Q: What does r2SCAN on r2SCAN+rVV10 geometries give for a Cl atom (bonded to Ta; one of 3 alike) of intact adsorbed TaCl5 on amorphous HfO2 with a surface fluorine density of 6.7 nm⁻² (surface coverage 0.84 nm⁻²) (remark: one small patch, and a learned potential made the glass; the surface is metastable, as it has a lower form)?
A: The Cl Bader charge (ground state) is -0.43 e, the atoms-in-molecules (AIM) charge on Cl with the core vacancy present and its charge counted is 0.14 e, the Bader electron gain ΔN of the adsorbate in response to core ionization (overestimates the transferred charge) is 0.14 and the range (max − min) of Cl 2p3/2 shifts over like atoms in the initial-state approximation is 0.26 eV.